Simulation summary

Q: What does HISS give for a substitutional Ti impurity at the Lu site (site 2 of 2) in Lu2TaNbO8 (No. 3) (1 in 4)?
A: The calculated gap between filled and empty levels is 3.666 eV, the net spin moment of the cell is 1 μB and the largest spin moment on one atom is 0.733 μB.

Task: estimate the DD-r2SCANH result for a neutral Zn interstitial in HgZn4S5 (I-4) (40-atom cell).
Answer: calculated gap between filled and empty levels 1.760 eV

Task: estimate the PBEsol result for a neutral Bi vacancy in NiBiAsO5 (No. 2) (32-atom cell) (remark: doubtful: the moment doesn't fit the electron count, so bands are partly filled on this k-mesh).
Answer: calculated gap between filled and empty levels 0.000 eV

Task: estimate the HSE06 result for a substitutional Sb impurity at the Mg site in MgVO3 (No. 63) (25% Sb).
Answer: calculated gap between filled and empty levels 2.901 eV, net spin moment of the cell 5 μB and largest spin moment on one atom 1.509 μB

Q: What does CAM-B3LYP give for Bi substituting for As (8-fold site) in NbAs2 (C2/m) (1 in 24)?
A: The calculated gap between filled and empty levels is 0.000 eV.

Q: What does PBEsol give for a substitutional As impurity at the P site (8-fold site) in K2P3 (No. 69) (16.7% As)?
A: The calculated gap between filled and empty levels is 0.515 eV.

Q: What does PBEsol give for a substitutional Al impurity at the Zn site in ZnGeSn2O6 (No. 146) (1 in 4)?
A: The calculated gap between filled and empty levels is 0.000 eV.

Q: What does MS1 give for ZrPdSi (No. 62)?
A: The calculated gap between filled and empty levels is 0.000 eV.

Task: estimate the PBEsol result for In substituting for Mn in Y2MnSe4 (I41/amd) (1 in 4) (remark: doubtful: the moment doesn't fit the electron count, so bands are partly filled on this k-mesh).
Answer: calculated gap between filled and empty levels 0.000 eV

Task: estimate the DD-r2SCANH result for a substitutional Pb impurity at the Li site in Cs3Li3As2 (No. 166) (1 in 12).
Answer: calculated gap between filled and empty levels 1.341 eV, net spin moment of the cell 1 μB and largest spin moment on one atom 0.190 μB

Q: What does HSE06 give for a substitutional Ru impurity at the Al site in 3C-aluminium nitride (6.25% Ru)?
A: The calculated gap between filled and empty levels is 0.000 eV.

Q: What does PBEsol give for In8P4As3Sb (No. 156)?
A: The calculated gap between filled and empty levels is 0.000 eV.